formula; space group; system; functional; result
cubic Laves phase Pt2Sr(100) slab; -; slab: large; DFT-r2SCAN; energy of hydrogen adsorption with the regularized-restored SCAN (r²SCAN) functional -0.829 eV
kappa-Mo4Zr9B(10-10) slab; -; -; DFT-r2SCAN; r²SCAN adsorption energy E_ads of molecularly adsorbed NH3 -1.10 eV
Sb4As3Te; Pm; -; r2SCAN+rVV10; "crystallographic density D_x 6.40 g/cm^3; energy relative to competing phases 70 meV atom⁻¹; cohesive energy 2.81 eV/atom; density of states at the Fermi level 0.42 per eV per atom"
HoGeSi; Cmcm; -; DFT (LDA); "crystallographic density D_x 7.70 g/cm^3; energy relative to competing phases 40 meV atom⁻¹; density of states at the Fermi level 0.40 per eV per atom"
SrCa2O3; P-3m1; interstitial Ni; the study of a defect (r2SCAN, against HSE06's band edges); "E_f(defect) at E_F = (E_V + E_C)/2 for the most favorable chemical potentials 4.12 eV; formation energy of the interstitial with the Fermi level at midgap, referenced to the pure element 4.12 eV"
CrB-type NiZr(111) slab; -; spin polarization neglected; DFT-r2SCAN; work function φ 3.85 eV
Ti4SiN3; P6_3/mmc; -; DFT-r2SCAN; K_0 232 GPa
CaZn2F6; P-31m; -; a search for hops corrected in HSE06 (with a learned potential, which alone relaxed some or all structures); HSE06 migration energy for three-dimensional vacancy-mediated F diffusion 0.852 eV